Calculated properties

compound; symmetry; method; lightness (L*); CIELAB a*; CIELAB yellow-blue coordinate b*; C*
Nb2Pd9Zn; No. 123; r²SCAN; 84; 1; 3; 3